Simulation summary

RPBE on r²SCAN geometries predicts that Re on Ru's site in amorphous Ru80P20 (mean over sites) (remark: the same calculation in r2SCAN missed its lab check; a learned potential made the glass; sites were chosen for an easy hop of the host's atom) has a ΔE_a vs Ru self-diffusion, vacancy hop (barrier difference − binding) of 0.21 eV. r²SCAN on HSE06 geometries predicts that Mo substituting for Si (MoSi) in 3C-SiC (F-43m) (3C polytype, charge 0, spin 1, about Td symmetry, nucleus: C with 3 Si at 1.87 Å and 1 Mo at 2.03 Å, 2.03 Å from the atom with the most spin, mean of 4 alike) has an atomic spin population (Voronoi partitioning) of 0.037 electrons. RPBE//r²SCAN+rVV10 gives the etch step (*O)3Si(OH) + HF(g) + H2O(g) → (*O)2SiF(OH) + *OH + H2O(g) (HF breaking the Si-O back bond, with H2O as the proton's relay) on α-quartz SiO₂(10-10) with 7.6 vicinal silanols per nm² (1.31 nm² surface cell) (remark: not checked against measurements) a ΔE_ads of the co-adsorbed reactant pair (negative if favorable) of -0.59 eV, a reaction energy ΔE_r (free reactants → free products) of 1.00 eV, an overall reaction energy at the best site identified (reactants and products both separated) of -0.11 eV and a reaction energy before product desorption (relative to isolated reactants) of 0.97 eV. a mean-field microkinetic model on rev-vdW-DF2 (worse than guessing on published processes) predicts that Mo thermal ALD on Mo(111) with MoO₂I₂ as the precursor and N₂H₄ as the co-reactant (doses: 10 Pa for 2 s then 100 Pa for 10 s, with 5 s purges) (remark: this model missed its lab check; a real surface may go on oxidising; saturation is unsure, as dense layers rebuild the surface; no growth of Mo, with solid MoO2 favoured; that may be false, as this functional puts deposition too far uphill) has a net Mo deposition per ALD cycle at 200 °C of 0.00 atoms/nm². RPBE//r²SCAN+rVV10 gives the reaction N2H4(g) → NH2* + NH2* (dissociative adsorption; NH2 goes to the Al adatom and NH2 to the Al rest atom) at an adatom and the nearest rest atom (bare Al and bare Al) on 2×2 Al adatom structure of clean AlN(0001) (1.00 nm² surface cell) (remark: r2SCAN+rVV10 missed its lab check on barriers) a TS energy vs. separated reactants of -0.62 eV and a reverse barrier height E_b,rev of 3.54 eV. r²SCAN+rVV10//rev-vdW-DF2 predicts that the reaction MoO2* → MoO* + O* on Si-terminated tetragonal MoSi2(112) precovered with 16.9 Si per nm² (1.24 nm² cell) (remark: the same calculation in rev-vdW-DF2 missed its lab check on clean surfaces' barriers; the surface itself rearranges; the layer rearranges into a lower form than its reference; the layer has a lower arrangement that the search missed; the barrier may be far too high, as the path may not begin at the reactant's lowest pose; the saddle has no imaginary mode on a rigid slab; counts from the reactant's rearranged layer) has an activation energy (E_a) relative to the adsorbed reactant state of 0.42 eV and a transition-state energy relative to the separately adsorbed products of 0.55 eV. ωB97M(2) with measured sublimation enthalpies predicts that the reaction Ni(Me-amd)2(g) + 15 O3(g) → Ni(s) + 4 CO2(g) + 4 HCN(g) + 15 O2(g) + 7 H2O(g) (Me-amd: N,N'-dimethylacetamidinate) (remark: the same calculation in ωB97M-V missed its lab check) has a Δ_rH(298 K) of -56.23 eV. optB88-vdW on rev-vdW-DF2 geometries gives an ordered monolayer of the thiol C12H26S (R-SH → RS* + ½ H2, R = dodecyl) on clean β-Mo₂N(001) slab (remark: this kind of calculation missed its lab check; r2SCAN+rVV10's magnetism here may be an artefact) a more stable of the coverages 3.69 and 5.54 by energy per molecule of 3.69 molecules/nm². one-shot HSE06 on r²SCAN+rVV10 orbitals and geometries predicts that a free-standing ZrO₂ slab (parent phase: polar orthorhombic Pca21, orientation: (111), cation layers: 6) (polarization along c, 1 OH⁻ adsorbed on the positive surface and 1 H⁺ on the negative surface per 46 Å² cell) (remark: not checked against measurements; sensitive to the arrangement of H) has a change in ionization potential relative to the bare film (from the bulk VBM, averaged over both surfaces) of -0.78 eV. LAK on r²SCAN geometries gives a Zn atom (bonded to 4 O; 2.46 Å from the defect) at interstitial H (charge -1; as a hydroxyl; nearest metals Zn at 2.4 Å, Zn at 2.4 Å, Zn at 2.5 Å, Ga at 2.6 Å and Zn at 2.8 Å) in amorphous Ga-Zn-O with Ga:Zn = 1:5 (remark: such values missed their lab check; a learned potential made the glass; metals trap two of the electrons, and in HSE06 such forms are almost never as stable as charge +1) a QCC C_Q for Zn-67 of -22.0 MHz. RPBE//rev-vdW-DF2 gives SiH₃Cl(ads) → SiH₃(ads) + Cl(ads) over Cp-precovered (1.9 per nm²) Ni/Si-terminated NiSi(111) (surface cell area 1.54 nm²) (remark: the clean surface was searched harder than the layer; it binds differently on the clean surface; the clean surface's cell may differ in width) a transition-state energy relative to that on the clean surface, both referenced to the gas phase of -0.32 eV. HSE06 on r²SCAN geometries gives a Ga atom (neighbours O at 1.83, 1.84 and 1.90 Å; nearest metal Zn at 2.91 Å; 1.83 Å from the defect) with the most spin in its sphere at an O vacancy (charge +1; the missing O was bonded to 1 In and 2 Ga; nearest metals Ga at 1.8 Å, In at 2.0 Å, Ga at 2.2 Å, Zn at 3.0 Å and In at 3.2 Å) in amorphous InGaZnO_x (In/Ga/Zn molar ratio 2/3/1) (remark: a learned potential made the glass; this form is never the stable one in HSE06) a spin-up minus spin-down s-electron count in the atomic PAW sphere of 0.069 electrons, a spin-up minus spin-down p occupancy of the atom's PAW sphere of 0.097 electrons and a n_d↑ − n_d↓ in the atom's PAW sphere of 0.014 electrons. r²SCAN+rVV10 predicts that iPrOH adsorbed on GaN(0001), with NH2 on three in four of the top Ga atoms and NH3 on the rest (molecular adsorbate, areal density 0.95 nm⁻²) (remark: not checked against measurements; the slab has an unscreened polarization field) has an adsorption energy E_ads (negative = exothermic) of -0.52 eV. HSE06 ΔSCF on r²SCAN geometries gives a Zn atom (neighbours O at 1.89, 1.97, 1.98 and 2.00 Å; nearest metal Zn at 2.66 Å) in amorphous InGaZnO_x (In/Ga/Zn molar ratio 1/2/1) (quenched, defect-free, sample ID 7) (remark: not checked against measurements; a learned potential made the glass) a Zn 2p core-level binding energy shift relative to the Zn average in the defect-free film of 0.15 eV. HSE06-D3(BJ)//r²SCAN+rVV10 gives the reaction PH2C(CH3)3(g) → PH2* + C(CH3)3* (dissociative adsorption; the two halves go to the two atoms of one dimer) at whichever two nearby dimer atoms give the lowest path (bare Ge and bare Ge) on clean Ge(001)-2×1 (2.56 nm² cell) (remark: not checked against measurements) an E_ads of the unreacted molecule (negative = bound) of -1.71 eV and a ΔE_rxn from the separated reactants to the product of -2.18 eV. HSE06 predicts that La substituting for Zr adjacent to F substituting for O (LaZr–FO) in ordered Hf₀.₅Zr₀.₅O₂ (Pc) (polar orthorhombic phase, Hf and Zr in alternate (001) planes, charge +1, spin 1/2, on the O site with 2 Hf and 1 Zr at a mean 2.11 Å, about C1 symmetry, nucleus: Zr with 7 O at 2.02 to 2.29 Å, 2.12 Å from the atom with the most spin) (remark: a lower, rearranged state exists; the isotropic part lacks core polarization) has a b(⁹¹Zr) (axial hf coupling, A∥ = a + 2b) of -0.81 MHz. r²SCAN predicts that a Ge3≡Ge• dangling bond near the Al₂O₃/Ge(001) interface (0.7 Å into the Ge from interface 1, the upper (001) face of Ge against Al2O3, total charge 0, reaction: Ge• + NH3 → Ge-NH2 + H) (remark: one path at one site in one model; the bonds that change differ from those named; the released atom ends up bonded, not free; a carrier stays in the bands, so the reacting atoms have another charge; not checked against measurements) has a forward barrier height of 1.30 eV, a back-reaction barrier, E_b,rev of 1.67 eV and a reaction energy, ΔE of -0.37 eV. rev-vdW-DF2 gives the HCHO* → HCO* + H* step on the (0001) facet of Ru precovered with 2.9 TMM per nm² (1.02 nm² cell, tmm: trimethylenemethane) a C-H bond length in the transition state (breaking bond) of 1.62 angstrom, a magnitude of the imaginary vibrational wavenumber at the saddle point, slab kept rigid of 665 cm⁻¹, a net Bader charge of the adsorbate at the transition state of -0.69 e and a zero-point energy correction to the forward activation energy of -0.10 eV. r²SCAN gives an ordered alloy with Ta substituting for 1 of 16 W atoms in W (Im-3m) (neutral W₁₅Ta supercell, space group Pm-3m, uniaxial tension along [100], transverse stresses relaxed) an interatomic distance for the most elongated W–W neighbor pair under 12.5% tensile strain of 3.613 angstrom, an interatomic distance for the most elongated W–W neighbor pair under 15% tensile strain of 3.711 angstrom, an interatomic distance for the most elongated W–W neighbor pair under 17.5% tensile strain of 3.824 angstrom, an interatomic distance for the most elongated W–W neighbor pair under 18.8% tensile strain of 3.876 angstrom and an interatomic distance for the most elongated W–W neighbor pair under 20% tensile strain of 3.934 angstrom. harmonic transition-state theory on rev-vdW-DF2 gives Si₂H₆(a) → SiH₃SiH₂(a) + H(a) on Si-terminated Mo₃Si(110) predosed to a coverage of 17.0 O atoms/nm² (surface cell area 1.35 nm²) (remark: this method missed its lab check on clean surfaces' barriers; the surface itself rearranges; the layer rearranges into a lower form than its reference; it may split as it lands; the layer has a lower arrangement that the search missed; the barrier may be too high, as the path starts above the reactants' lowest state; counts from the reactant's rearranged layer; the top may be too high, as its layer is in a higher form than the reactant's; the search may have missed a lower arrangement of the layer; may include a further rebuilding of the surface) a log10 of the forward rate constant in s⁻¹ at 200 °C of -32.2, a log10 of the forward rate constant in s⁻¹ at 300 °C of -24.4 and a log10 of the forward rate constant in s⁻¹ at 400 °C of -18.9. LAK on r²SCAN geometries predicts that a Zn atom (bonded to 4 O; 3.86 Å from the defect) at an O vacancy holding one H (charge +1; as H on metal; the missing O was bonded to 4 Zn; nearest metals Zn at 1.9 Å, Zn at 2.0 Å, Zn at 2.1 Å, Zn at 2.1 Å and Zn at 3.5 Å) in amorphous In-Zn-O with In:Zn = 1:5 (remark: such values missed their lab check; a learned potential made the glass) has a QCC C_Q for Zn-67 of 14.9 MHz. LAK on r²SCAN geometries gives an O atom (neighbours Zn at 1.87 Å (which has 3 O), Zn at 1.94 Å (4 O), Zn at 2.03 Å (4 O), Zn at 2.04 Å (4 O); 2.04 Å from the defect) at an O vacancy holding one H (charge 0; as H on metal; the missing O was bonded to 4 Zn; nearest metals Zn at 1.9 Å, Zn at 2.1 Å, Zn at 2.1 Å, Zn at 2.7 Å and Zn at 3.3 Å) in amorphous In-Zn-O with In:Zn = 1:3 (remark: not checked against measurements; a learned potential made the glass; the structure isn't a minimum in HSE06; it may ionize in a larger cell; this form is never the stable one in HSE06) an oxygen-17 isotropic hyperfine coupling (HFC) of -34.9 MHz, a smallest-magnitude principal component of the oxygen-17 hyperfine interaction of -27.5 MHz, a ¹⁷O hyperfine tensor eigenvalue of second-largest magnitude of -27.7 MHz and a largest-magnitude principal component of the oxygen-17 hyperfine interaction of -49.4 MHz. HSE06 on r²SCAN geometries gives an O atom (bonded to 2 In and 1 Ga; 2.77 Å from the defect) at interstitial H (charge -1; as a hydroxyl; nearest metals Ga at 2.4 Å, In at 2.8 Å, In at 3.0 Å, In at 3.2 Å and Ga at 3.2 Å) in amorphous InGaZnO_x (In/Ga/Zn molar ratio 3/2/1) (remark: such values missed their lab check; a learned potential made the glass; it may ionize in a larger cell; metals trap two of the electrons, and in HSE06 such forms are almost never as stable as charge +1; includes a lasting rearrangement of the glass) a ¹⁷O quadrupole coupling constant (C_Q) of 5.64 MHz. DD-PBE0 on r²SCAN geometries gives interstitial Ir in amorphous AlN (-1 charge state, Fermi level at the middle of the gap, averaged over supercells using the most stable site in each) (remark: not checked against measurements; a learned potential made the glass) an insertion energy relative to an isolated Ir atom of -4.14 eV.